Formula	Symmetry	System	Functional	Remark	Result
ordered MgSe0.5S0.5	P3m1	self-trapped hole (STH)	DFT (r2SCAN)	-	self-trapping energy 0.12 eV; Et − Ev 0.67 eV; lattice deformation energy 0.55 eV
cubic Laves phase NbBe2(110) surface	-	outermost layer half a layer of Be, subsurface NbBe	DFT (r2SCAN)	-	surface energy σ 2.69 J/m^2
hexagonal trilithium phosphide	-	H interstitial defect, at the allowed chemical potentials that minimize its formation energy	r2SCAN with HSE06 band edges	further charges may be stable	midgap formation energy 1.21 eV
YMnSi	P4/nmm	neutral vacant Mn site, manganese chemical potential at its upper limit	DFT (r2SCAN)	-	formation energy before relaxation 1.86 eV; change in total magnetic moment 4.4 Bohr magnetons
monoclinic hafnium(IV) oxide	P21/c	Al atom occupying a Hf lattice site neighboring a Sc atom occupying a Hf lattice site	DFT (r2SCAN)	the host may rearrange around Al_Hf–Sc_Hf(0)	metastable E(-1/0) - E_VBM 0.90 eV
CuGaSeS	I212121	Fe atom occupying a Cu lattice site, at the allowed chemical potentials that minimize its formation energy	r2SCAN with HSE06 band edges	-	midgap formation energy 0.47 eV
Ra(NH3)2(BH4)2	Pnc2	-	hybrid DFT (HSE06)	-	calculated electronic band gap of a single layer 6.66 eV
Mg2(BO3)F	Pnma	(111) surface, ending in Mg over OF, from the bulk band edges	hybrid DFT (HSE06)	-	IP 6.52 eV